Computed values

## gaseous RhOF, name: fluorooxorhodium
B2GP-PLYP-D3(BJ)//ωB97X-D3(BJ) results
E_el(quintet) − E_el(triplet): 0.51 eV

## gaseous Ru(MeCp)⁻, triplet, anion of: (methylcyclopentadienyl)ruthenium
PBE0-D3(BJ)//ωB97X-D3(BJ) results
remark: a ground state's spin is unsure
E_el(quintet) − E_el(triplet): 0.03 eV

## gaseous Os(OH)2, name: dihydroxoosmium
PBE0-D3(BJ)//ωB97X-D3(BJ) results
remark: a ground state's spin is unsure
E_el(quintet) − E_el(triplet): 0.10 eV

## gaseous FeS2, name: iron disulfide
r²SCAN-D4//ωB97X-D3(BJ) results
remark: the quintet is spin-contaminated, so the true gap may differ much; a ground state's spin is unsure
E_el(quintet) − E_el(triplet): -0.22 eV

## gaseous PdOBr⁺, triplet, cation of: bromooxopalladium
r²SCAN-D4//ωB97X-D3(BJ) results
remark: a ground state's spin is unsure
E_el(quintet) − E_el(triplet): 0.24 eV

## gaseous RhFCl⁺, triplet, cation of: chlorofluororhodium
r²SCAN-D4//ωB97X-D3(BJ) results
remark: a ground state's spin is unsure
E_el(quintet) − E_el(triplet): -0.16 eV

## gaseous TaMe2⁻, triplet, anion of: dimethyltantalum
ωB97M-V//ωB97X-D3(BJ) results
remark: a ground state's spin is unsure
E_el(quintet) − E_el(triplet): 0.52 eV

## gaseous RhOBr2⁺, triplet, cation of: dibromooxorhodium
PBE0-D3(BJ)//ωB97X-D3(BJ) results
E_el(quintet) − E_el(triplet): 1.08 eV

## gaseous RuF2Cl2, name: dichlorodifluororuthenium
B2GP-PLYP-D3(BJ)//ωB97X-D3(BJ) results
remark: a ground state's spin is unsure
E_el(quintet) − E_el(triplet): -0.07 eV
ΔE(triplet → singlet) excluding zero-point energy: 0.05 eV

## gaseous PtF5⁺, triplet, cation of: platinum pentafluoride
ωB97M-V//ωB97X-D3(BJ) results
E_el(quintet) − E_el(triplet): 0.49 eV

## gaseous RuS2, name: ruthenium disulfide
r²SCAN-D4//ωB97X-D3(BJ) results
remark: a ground state's spin is unsure
E_el(quintet) − E_el(triplet): 0.05 eV

## gaseous Nb(NH2)2⁻, triplet, anion of: diamidoniobium
B2GP-PLYP-D3(BJ)//ωB97X-D3(BJ) results
remark: spin-contaminated
E_el(quintet) − E_el(triplet): 0.21 eV

## gaseous Ta(NEtMe), name: (ethylmethylamido)tantalum
B2GP-PLYP-D3(BJ)//ωB97X-D3(BJ) results
remark: spin-contaminated
E_el(quintet) − E_el(triplet): 0.47 eV

## gaseous VI2⁺, triplet, cation of: vanadium diiodide
ωB97M-V//ωB97X-D3(BJ) results
E_el(quintet) − E_el(triplet): 0.28 eV

## gaseous WCpH, name: (cyclopentadienyl)hydridotungsten
r²SCAN-D4//ωB97X-D3(BJ) results
E_el(quintet) − E_el(triplet): 0.27 eV

## gaseous IrCl(NH2)⁺, triplet, cation of: amidochloroiridium
ωB97M-V//ωB97X-D3(BJ) results
E_el(quintet) − E_el(triplet): 0.50 eV

## gaseous WCpH2⁻, triplet, anion of: (cyclopentadienyl)dihydridotungsten
r²SCAN-D4//ωB97X-D3(BJ) results
E_el(quintet) − E_el(triplet): 0.11 eV

## gaseous MoO(NH2)⁻, triplet, anion of: amidooxomolybdenum
B2GP-PLYP-D3(BJ)//ωB97X-D3(BJ) results
remark: spin-contaminated
E_el(quintet) − E_el(triplet): 0.29 eV

## gaseous PdOCl⁺, triplet, cation of: chlorooxopalladium
r²SCAN-D4//ωB97X-D3(BJ) results
E_el(quintet) − E_el(triplet): 0.35 eV

## gaseous FeH(CO)2⁺, triplet, cation of: dicarbonylhydridoiron
PBE0-D3(BJ)//ωB97X-D3(BJ) results
remark: a ground state's spin is unsure; a structure keeps a stray imaginary mode
E_el(quintet) − E_el(triplet): 0.18 eV

## gaseous Co(O2CH)2⁺, triplet, cation of: bis(formato)cobalt
B2GP-PLYP-D3(BJ)//ωB97X-D3(BJ) results
remark: spin-contaminated
E_el(quintet) − E_el(triplet): 0.66 eV

## gaseous RhOBr, name: bromooxorhodium
B2GP-PLYP-D3(BJ)//ωB97X-D3(BJ) results
E_el(quintet) − E_el(triplet): 0.80 eV

## gaseous RuCl(CO)⁺, triplet, cation of: carbonylchlororuthenium
ωB97M-V//ωB97X-D3(BJ) results
E_el(quintet) − E_el(triplet): 0.23 eV

## gaseous MoCp⁺, triplet, cation of: (cyclopentadienyl)molybdenum
ωB97M-V//ωB97X-D3(BJ) results
E_el(quintet) − E_el(triplet): 0.21 eV

## gaseous IrF5, name: iridium pentafluoride
r²SCAN-D4//ωB97X-D3(BJ) results
E_el(quintet) − E_el(triplet): 0.04 eV

## gaseous OsOCl⁺, triplet, cation of: chlorooxoosmium
PBE0-D3(BJ)//ωB97X-D3(BJ) results
remark: a ground state's spin is unsure
E_el(quintet) − E_el(triplet): 0.32 eV

## gaseous ReOCl, name: chlorooxorhenium
ωB97M-V//ωB97X-D3(BJ) results
E_el(quintet) − E_el(triplet): 0.43 eV

## gaseous V(OH)2⁻, triplet, anion of: dihydroxovanadium
r²SCAN-D4//ωB97X-D3(BJ) results
remark: a ground state's spin is unsure
E_el(quintet) − E_el(triplet): -0.06 eV

## gaseous Mo(CO)(PMe3), name: carbonyl(trimethylphosphine)molybdenum
r²SCAN-D4//ωB97X-D3(BJ) results
E_el(quintet) − E_el(triplet): 0.24 eV

## gaseous CoF, name: cobalt monofluoride
r²SCAN-D4//ωB97X-D3(BJ) results
remark: a ground state's spin is unsure
E_el(quintet) − E_el(triplet): 0.18 eV

## gaseous NbCl2⁻, triplet, anion of: niobium dichloride
B2GP-PLYP-D3(BJ)//ωB97X-D3(BJ) results
remark: a ground state's spin is unsure
E_el(quintet) − E_el(triplet): 0.01 eV

## gaseous MoCp(CO)2⁺, triplet, cation of: dicarbonyl(cyclopentadienyl)molybdenum
r²SCAN-D4//ωB97X-D3(BJ) results
remark: a ground state's spin is unsure
E_el(quintet) − E_el(triplet): 0.58 eV